Calculated properties

- a-GaZnO (Ga:Zn = 1:5), O atom (bonded to 1 Ga and 2 Zn at 1.82 to 1.89 Å), defect-free, melt-quenched sample 6: r2SCAN with semicore states (remark: such values missed their lab check; a learned potential made the glass) quadrupole coupling C_Q of ¹⁷O 3.41 MHz
- hexagonal La2O3 (P-3m1), Al on La's site next to a vacancy of O, charge +1, at a 6-fold site of O, C1 but nearly Cs symmetry, local vibrational mode: the 3rd highest of 4, mostly of atoms other than the defect's Al: r2SCAN (remark: its lab check passed, but had no case like this) harmonic wavenumber 657 cm-1, harmonic wavenumber (¹⁸O in place of ¹⁶O at an O 1.81 Å from the defect's Al) 644 cm-1
- Nb$_{4}$N$_{3}$ (I4/mmm, tetragonal), iron diffusing by the vacancy mechanism, occupying the Nb lattice site, associated with a missing Nb atom: RPBE on r2SCAN geometries (remark: not checked against measurements; activation energies built on it missed their lab check) migration barrier (within the (001) plane) 3.07 eV, upper bound on the migration barrier (in all three dimensions) 3.10 eV, top of the highest hop in which the guest moves (above the lowest guest-vacancy pair) 1.08 eV
- zincblende indium phosphide (F$\bar{4}$3m, cubic), selenium incorporated on the phosphorus sublattice next to a hydrogen interstitial defect, charge 0, C3v symmetry, local vibrational mode: the 2nd highest of 2 found about its light atoms, a bend or wag of H across its bond to In, 2-fold degenerate: PBEsol at r2SCAN's lattice harmonic wavenumber (64-site cell, one k-point) 636 cm-1